| Formula | Space group | System | Theory | Remark | Result |
|---|---|---|---|---|---|
| hafnium nickel silicide HfNi₂Si₂ | I4/mmm | - | r2SCAN-L | - | DOS within ~0.4 eV of E_F 0.557 states/eV per atom |
| calcium vanadium oxide Ca₂VO₃ | C2/m | Cr_{V}, substitution level 1/8 | DFT (PBEsol) | - | net μ_spin per cell 1 μ_B; largest local magnetic moment (spin contribution) 3.142 μ_B |
| (10-10)-oriented intermetallic Nb₂CoNi₃ surface | P6₃/mmc | film 8.2 angstroms in thickness | r2SCAN meta-GGA | - | magnetic moment per atom 0.66 Bohr magnetons per atom |
| MgV4AlC2 | P-6m2 | (11-20) surface, 7.3 Å film | r2SCAN+D3(BJ) | - | computed energy gap 0.00 eV |
| barium magnesium tin germanide Ba₂Mg₄Sn₃Ge | P-4m2 | - | r2SCAN meta-GGA | - | DOS within ~0.4 eV of E_F 0.272 states/eV per atom |
| Y₂SiS | I4₁/amd | - | HSE06 hybrid DFT | - | B_0 78 GPa |
| TaMoS₂Se₂ | - | P_{S} (next to 2 Mo and 1 Ta) in a sheet, substitution level 1/12 | r2SCAN+SOC | doubtful | electron work function 5.73 eV |
| Ag₄HgGe₂S₇ | Cc | Zn_{Ag} (site 4 of 4), substitution level 1/8 | HSE06 hybrid DFT | doubtful: it includes the strain energy of another functional's geometry | substitution energy E_sub 0.05 eV |
| TiP₂S₆ | R3 | isolated sheet, thickness of 2 layers | HSEsol | - | computed energy gap 2.26 eV |
| cesium rubidium zinc phosphide CsRbZn₂P₂ | P-3m1 | - | HLE16 | - | directional harmonic mean hole mass ⟨1/m_h*⟩⁻¹ 0.293 mₑ |
| In3Ga2N5 | Imm2 | neutral In-on-Ga antisite, 30-atom cell | HSE06 hybrid DFT | - | computed widest gap in the density of states around E_F 1.138 eV; computed E_gap (HOMO-LUMO) 1.138 eV |
| Ba2CdBi2 | Cmc21 | (100) surface, 10.0 Å film | DFT (PBEsol) | - | computed energy gap 0.39 eV |
| intermetallic AgIn | - | film, in (100) orientation,, film thickness ~13 Å, plane indexed on the ordered lattice, Sn replacing the outermost In atoms | r2SCAN meta-GGA | - | DOS within ~0.2 eV of E_F 0.396 states/eV per atom |
| intermetallic Sc₃IrGa₂Al₃ | - | film, in (10-10) orientation,, film thickness ~12 Å, plane indexed on the ordered lattice, In replacing the outermost Ga atoms | DFT (PBEsol) | - | average nearest-neighbor distance 2.640 angstrom; separation of the outermost nuclei along the surface normal 10.54 angstrom; nearest-neighbor distance between a substituted site and the rest of the film 2.733 angstrom |
| ordered Ga₀.₃₇₅Al₀.₆₂₅As | Pm | Cd_{Al} (site 2 of 5), substitution level 1/10 | DFT-LDA | doubtful: it includes the strain energy of another functional's geometry | substitution energy E_sub 1.61 eV |
| Zr2Co3Si4 | Cmce | (110) surface, 9.6 Å film | HSE12 | - | electron work function 4.35 eV |